First-principles data

Task: estimate the r2SCAN result for monoclinic Ag<sub>2</sub>TiV<sub>2</sub>Se<sub>6</sub> [C2/m, monoclinic].
Answer: ρ × λ (worst axis) 243 ×10⁻¹⁶ Ω m² and transport spin polarization P<sub>t</sub> 59 %

Task: estimate the r2SCAN result for Sc5MgZr4 [P4/mmm].
Answer: intraband plasma frequency 2.76 eV, √⟨v_F²⟩ 2.53 ×10⁵ m/s, resistivity–mean free path product (ρλ) 18.7 ×10⁻¹⁶ Ω m², min. plasma freq. 1.25 eV, maximum plasma frequency 3.26 eV and electrical resistivity times electron mean free path (ρ·λ) for transport along the best axis 13.5 ×10⁻¹⁶ Ω m²